We ran PET-OMAD-S (machine-learned potential) on ordered Ta0.5Nb0.5Sb (space group Cm, monoclinic) and found that its bulk modulus is 140 GPa.

We ran DFT-r2SCAN on RuAl2 (space group Fddd) (+1% uniaxial strain along [100]) (remark: without LO-TO splitting) and found that its highest zone-center phonon frequency is 473 cm⁻¹.

When spinel Ga2MgO4 (-2% biaxial strain parallel to (001)) is calculated with DFT-PBE, the volume is 11 Å³ per atom.

We ran DFT-PBEsol on Ge2N2O (space group Cmc21) (-2.4% biaxial strain in the (100) plane) and found that its mean electron effective mass is 0.32 electron masses.